Computed values

| crystal | space group | case | theory | E_surf [J/m^2] |
|---|---|---|---|---|
| Sr4Ti3Nb2O15 | R-3m | (01-12) surface | r²SCAN | 1.08 |